First-principles data

rev-vdW-DF2 predicts that monoclinic InBNP (C2/m, monoclinic) has a bulk modulus of 92 GPa.
r2SCAN predicts that monoclinic CaCdNb$_{4}$O$_{12}$ (C2/m, monoclinic) ([010] axis strained by -1.5%, remaining dimensions unchanged) has an energy relative to the unstrained cell of 2.878 meV/atom and a uniaxial stress, positive in tension of -4.283 GPa.
LDA gives tetragonal MoPd$_{7}$ (I4/mmm, tetragonal) (biaxially strained by -2.25% in the (100) plane) a density of states within about 0.2 eV of the Fermi level of 0.941 states/eV per atom.
PBEsol gives Ba2Mg4Ni2ZnCd (P4mm) (remark: doubtful) a density of states within about 0.4 eV of the Fermi level of 0.643 states/eV per atom.
PBEsol predicts that monoclinic HfZr$_{5}$C$_{3}$N$_{3}$ (Cm, monoclinic) (biaxially strained by -3.6% in the (001) plane) has a calculated band gap of 0.00 eV.
HSE06 gives rhombohedral Pd$_{3}$Se$_{2}$ (R32, rhombohedral) a volume of 18.8 Å³/atom.
PBEsol gives cubic ZrFeCo$_{4}$ (F$\bar{4}$3m, cubic) a magnetic moment of 1.24 μB/atom.
LDA predicts that tetragonal BaYSe$_{2}$F (P4/mmm, tetragonal) has an elastic Debye temperature of 292.0 K.